Computed values

Crystal	System	Theory	Remark	ETS − [E(neutral passivated site) + E(H2O, gas)] [eV]
O3≡Si• dangling bond near the SiO2/Si(001) interface	3.1 Å into the amorphous SiO2 from interface 1, total charge 0, reaction: Si-Cl + H2O → Si-OH + HCl	HISS	one path at one site in one model; the top is that of the reactants' approach, before the bond breaks; not checked against measurements	0.69
SiO2 on Si0.75Ge0.25(001) strained to Si	Si dangling bond (backed by two Si and one Ge, a model of the Pb1 centre) near the interface, 1.0 Å into the Si0.75Ge0.25 from interface 1, total charge 0, reaction: Si-F + H2O → Si-OH + HF	RPBE	one path at one site in one model; a higher saddle may be missing; not checked against measurements	1.96